DFT results

Formula & Space group & System & Theory & Remark & Result \\
\hline
GeSi₅ (0001) surface & R32, No. 155 & d_slab = 12.7 Å, hydrogen termination & HISS & - & theoretical lowest direct bandgap 2.161 eV \\
ordered Ta₀.₅Nb₀.₅As₀.₅P₀.₅ (010) surface & Cm, No. 8 & film thickness 6.7 Å & PET-OMAD-S (machine-learned potential) & - & surface formation energy 2.55 J/m² \\
SnCd₃S₄ & P4/mmm, No. 123 & Sb_{S} center (next to 5 Cd and 1 Sn), substitution level 1/16 & r2SCAN-L & - & average DOS within approximately ±0.4 eV of the Fermi level 0.128 states/eV per atom \\
ordered Mg₀.₂₅Hg₀.₇₅Se₀.₅Te₀.₅ & Cmm2, No. 35 & neutral Te_{Se} center, pure-element reservoirs, 32-atom supercell & PET-OMat-S (machine-learned potential) & - & formation enthalpy 0.23 eV \\
AgW₆ & R3̄, No. 148 & - & EAM (force field) & - & second-order elastic constant C44 116.7 GPa; Poisson's ratio from the Hill-averaged bulk and shear moduli 0.279; polycrystalline longitudinal sound velocity 4.863 km/s; polycrystalline shear wave velocity 2.694 km/s; Debye temperature derived from elastic moduli 352.1 K \\
Mn3Cu4Ge2 & - & (10-10) film, about 12 Å thick (on the ordered crystal's own axes), with Ni for the outermost Cu & DFT (PBEsol) & - & average DOS within approximately ±0.2 eV of the Fermi level 0.608 states/eV per atom; near-EF spin polarization -18.20 %; largest local magnetic moment (spin contribution) 3.499 Bohr magnetons \\
InAgTi & C2/m, No. 12 & - & WC & - & total magnetic moment per atom 0.19 μB per atom \\
Zn₆HfSc₅ (010) surface & Cmmm, No. 65 & film thickness 14.0 Å & PET-OMat-S (machine-learned potential) & - & surface formation energy 1.20 J/m² \\
Cu₆PdPt & P4/mmm, No. 123 & Zn_{Pd} center, substitution level 1/4 & HSE06 hybrid DFT & - & ΔE_sub 0.06 eV \\
Pb2SSe & I41/amd & (110) surface, 4.2 Å film & HISS+SOC & - & ionization energy 5.47 eV \\
W₂B & I4/mcm, No. 140 & Fe_{W} center, 6.25% Fe doping & HSE06 hybrid DFT & - & average DOS within approximately ±0.4 eV of the Fermi level 0.375 states/eV per atom; near-EF spin polarization -2.81 %; net μ_spin per cell 2.583 Bohr magnetons; largest local magnetic moment (spin contribution) 3.072 Bohr magnetons \\
ordered RuGe₀.₂₅Si₀.₇₅ & P4/mmm, No. 123 & - & r2SCAN meta-GGA & - & unit-cell parameter a 2.935 Å; c 11.78 Å; D_calc 9.180 g/cm3; mean nearest-neighbour distance 2.534 Å; shortest interatomic distance d_min 2.521 Å \\
V₂Ta₂C₃ (001) surface & C2/m, No. 12 & film thickness 14.9 Å & r2SCAN meta-GGA & - & mean nearest-neighbour distance 2.035 Å; film thickness measured between the outermost atomic centers 13.26 Å; shortest interatomic distance d_min 1.907 Å \\
Ni₃Pt₃Fe₄Mn₂ & P4mm, No. 99 & - & DFT (PBEsol) & - & ΔEf -0.07 eV per atom \\
ordered Mg₀.₅Cd₀.₅S₀.₅Te₀.₅ & Pmm2, No. 25 & Sb_{Te} center, substitution level 1/8 & CAM-B3LYP & doubtful & theoretical widest band gap in the vicinity of the Fermi level 3.362 eV \\
ordered Zr₀.₅Ti₀.₅Si (100) surface & Pmn2₁, No. 31 & film thickness 5.6 Å & DFT (PBEsol) & - & surface formation energy 2.07 J/m² \\
Co₄Rh₃ & R3̄m, No. 166 & - & GAM & - & total magnetic moment per atom 1.39 μB per atom \\
ordered ZrS₀.₅Se₀.₅Te & Pm, No. 6 & atomically thin sheet, number of layers: 4 & optB86b-vdW & - & average DOS within approximately ±0.2 eV of the Fermi level 0.189 states/eV per atom \\
YScAl4 & F-43m & - & r2SCAN meta-GGA & - & unit-cell parameter a 7.714 Å \\
CoNi2B & P1 & - & HISS & - & average DOS within approximately ±0.4 eV of the Fermi level 0.202 states/eV per atom; near-EF spin polarization 4.77 %; largest local magnetic moment (spin contribution) 2.235 Bohr magnetons \\
Co₂Fe₃ (110) surface & P4/mmm, No. 123 & film thickness 7.9 Å & r2SCAN+rVV10 & - & total magnetic moment per atom 2.45 μB per atom \\
Sn₆CuLa₂ (010) surface & Amm2, No. 38 & film thickness 4.5 Å & HSE06 hybrid DFT & doubtful: it includes the strain energy of another functional's geometry & surface formation energy 0.77 J/m² \\
InCa₃N₃ (001) surface & Cmcm, No. 63 & film thickness 5.0 Å & vdW-DF-C09 & doubtful: it includes the strain energy of another functional's geometry & surface formation energy 0.87 J/m² \\
Cd₃Zn₂MgS₂Se₄ & Cm, No. 8 & - & DFT (PBEsol) & - & harmonic mean of the directional hole effective masses 0.287 m₀; enthalpy of mixing ΔH_mix from the Cm end members MgZn₅S₂Se₄ and MgCd₅S₂Se₄ 1.346 meV atom⁻¹ \\